First-principles data

We ran HSE06 on r2SCAN+rVV10 geometries on P21/c ZrO2 co-doped with 6.25% La on the cation sublattice and 3.12% H on the anion sublattice (stress-free, one quasi-random Zr30La2O62H2 cell) (remark: not checked against measurements) and found that its energy relative to the polar Pca21 phase is -33.5 meV per formula unit.
We ran r2SCAN (VASP) on interstitial H at the single Shockley stacking fault (3,1) on (0001) in SiC (space group P63mc) (4H polytype, Zhdanov numbers counted towards the Si face, charge +1) (remark: a relaxation didn't converge) and found that its Bader charge of H (on the lowest site near the fault's middle) is 0.0 e and its shortest H-C distance (on the lowest site near the fault's middle) is 1.114 Å.
When a S–Sc defect pair (S_{N}–Sc_{Al}) in AlN (charge 0, spin 1/2, about Cs symmetry, nucleus: Al with 3 N at 1.85 to 1.87 Å and 1 S at 2.19 Å, 3.71 Å from the atom with the most spin, mean of 2 alike) is calculated with PBEsol on HSE06 geometries, the quadrupole coupling eQVzz/h of ²⁷Al is 10.1 MHz and the net spin on the atom (in its Voronoi cell) is 0.011 electrons.
We ran r2SCAN ΔSCF on a Ge–Ta defect pair (Ge_{Zr}–Ta_{Zr}) in monoclinic ZrO2 (charge -1, atom: O with 1 Ta at 2.07 Å and 2 Zr at 2.15 to 2.17 Å, 2.1 Å from the defect) (remark: such values missed their lab check) and found that its core-level O 1s binding-energy shift (relative to the same site in the perfect crystal) is -0.58 eV, its core-level O 1s binding-energy shift (relative to the mean over O's sites in the perfect crystal) is -0.36 eV, its initial-state part of the O 1s shift (relative to the same site in the perfect crystal) is -0.43 eV and its final-state (screening) part of the O 1s shift (relative to the same site in the perfect crystal) is -0.15 eV.
We ran TASK on In-site P near the Al2O3/InP(001) interface with indium-terminated InP (0.9 Å into the InP from interface 1, the upper cation-terminated (001) face of InP against Al2O3, at a site bonded to 2 O + 2 P) (remark: one site in one model; a metastable level in HSE06; includes a wider rearrangement of the stack; a charge may be bound only by the small cell; the same calculation in HSE06 missed its lab check) and found that its transition level above valence band of InP (+1/0) is 0.50 eV.
When a C atom (bonded to 2 H, and to Cl and Si of the surface) of intact adsorbed CH2 on Si(100)-(2×1) with the dangling bond of every dimer atom saturated by one Cl (coverage 0.85 per nm²) is calculated with HSE06 ΔSCF on r2SCAN+rVV10 geometries (remark: at best metastable, as a reacted form is lower; less sure, as electrons probably drifted into a level that the hole pulls down), the core-level C 1s binding energy (from the vacuum level of the adsorbate-free surface, calibrated to one measured line) is 291.18 eV.
We ran r2SCAN with HSE06 band edges on Cu on Zn's site in MgZnO2 (space group Pmc21) (an ordered alloy, with the pure elements as reservoirs) (remark: not checked against measurements) and found that its formation energy with Fermi level in mid gap is 2.61 eV and its most stable charge with Fermi level in mid gap is 0.00 e.
We ran DFT-HSE06 on a Mg–H defect pair (Mg_{Ti}–H_{i}) in anatase TiO2 (charge 0, spin 1/2, about Cs symmetry, nucleus: O with 3 Ti at 1.93 to 1.99 Å, 2.71 Å from the atom with the most spin, mean of 2 alike) (remark: this charge is never the stable one) and found that its net p spin on the atom (in its PAW sphere) is 0.032 electrons.
When anatase TiO2:Mg,Sb (4 Mg and 8 Sb at Ti sites, 12-formula-unit cell) (lowest arrangement found, stress-free) is calculated with DFT (LDA) (remark: the same calculation in r2SCAN+rVV10 missed its lab check; these methods wrongly put other TiO2 phases below rutile), the energy relative to the rutile phase is 373.3 meV per formula unit.
We ran DFT-r2SCAN on an O atom (bonded to 3 Ga; 3.33 Å from the defect) at an O vacancy (charge +2; the missing O was bonded to 3 Ga; nearest metals Ga at 1.6 Å, Ga at 2.1 Å, Ga at 2.2 Å, Ga at 3.1 Å and Ga at 3.3 Å) in amorphous form of Ga2O3 (remark: such values missed their lab check; a learned potential made the glass; includes a lasting rearrangement of the glass) and found that its quadrupole coupling C_Q of ¹⁷O is 6.12 MHz and its field-gradient asymmetry η is 0.42.
When RuCl2(CO)3 adsorbed on Ru/Si-terminated CsCl-type RuSi(110) precovered with 4.1 I per nm² (0.97 nm² cell) is calculated with r2SCAN+rVV10//rev-vdW-DF2 (remark: the same calculation in rev-vdW-DF2 missed its lab check on clean surfaces; it binds differently on the clean surface), the change in adsorption energy from the clean surface (positive if weaker) is 1.41 eV.
We ran r2SCAN + Kubo-Greenwood on PBEsol geometries on randomly placed Nb atoms on Al sites in NiAl (space group Pm-3m) (2.8 per 100 lattice sites, or 6% of the Al sites, begun with parallel moments, atoms at rest, averaged over directions) (remark: this functional tends to overestimate metals' moments) and found that its residual resistivity of one spin channel alone (spin parallel to the starting moments) is 75 μΩ cm and its residual resistivity of one spin channel alone (spin antiparallel to the starting moments) is 70 μΩ cm.